Crystal & Symmetry & Case & Method & Remark & Result & measured \\
\hline
AgO & P42/mmc & - & DFT (r2SCAN) & - & basal-plane ρλ 22.13 10⁻¹⁶ Ω m²; c-axis resistivity scaling figure of merit (ρ0λ) 12.57 10⁻¹⁶ Ω m² & - \\
Ba2Y2Ag2SeS5 & Cm & - & r²SCAN+SOC & - & electron effective mass 0.46 m_e & - \\
TiV3O6 & R3 & - & hybrid DFT (HSE06) & - & average volume per atom 10.2 Å³/atom & - \\
indium aluminum phosphide (InAlP2) & P-4m2 & (100)-plane biaxial strain: +3% & rMGGAC & - & theoretical Eg^dir 1.915 eV & Al0.5In0.5P (alloy, F-43m): smallest direct gap 2.61 eV (film, 6e+17 carriers per cm³, p-type cladding layer in laser structure, photoreflectance) \\
Al4PAs2Sb & R3m & - & DFT (PBEsol) & - & density ρ 3.585 g cm⁻³; average nearest-neighbor distance ⟨dNN⟩ 2.454 Å; unit cell dimension a 4.062 Å; cell length c 39.92 Å; average nearest-neighbor distance at the 4-coordinate Al site 2.493 Å & - \\
Ca3S2Se & P-3m1 & (10-10)-plane biaxial strain: -2.4% & DFT (PBEsol) & without LO-TO splitting & maximum zone-center phonon frequency (no LO-TO splitting) 315 cm-1 & - \\
Ti2TaNbGe2 & P-4m2 & - & PET-MAD-S 1.6 (machine-learned potential) & - & min. optical phonon freq. at Γ (imag. as negative) 108.7 cm-1 & - \\
copper hafnium arsenide (CuHf2As3) & P-4m2 & - & PET-OMat-S (machine-learned potential) & - & formation energy per atom -0.62 eV/atom & - \\